First-principles data

The (001) surface of Ti2Nb2C3 (C2/m) (5.3 Å film) was studied in DFT-HSE06, where its electronic DOS in a window of about ±0.2 eV centered on the Fermi energy equals 0.518 states/eV per atom.